Computed values

short-circuited Pd(111)/HfO2(111)/Pd(111) capacitor with the film in the ferroelectric Pca2_1 phase, 6 cation planes thick, fcc Pd strained to fit the film, abrupt single-domain model, polarization counted from cubic fluorite, at the interface that the polarization points toward | r2SCAN+rVV10 (remark: not checked against measurements) | interfacial O–Pd contact density (O in the film, Pd in the electrode): 6.7 per nm² | shortest distance from a film oxygen atom to an electrode palladium atom: 2.07 Å | average O(film)–Pd(electrode) contact distance: 2.13 Å | interfacial Hf–Pd contact density (Hf in the film, Pd in the electrode): 31.2 per nm² | shortest distance from a film hafnium atom to an electrode palladium atom: 2.85 Å | average Hf(film)–Pd(electrode) contact distance: 3.31 Å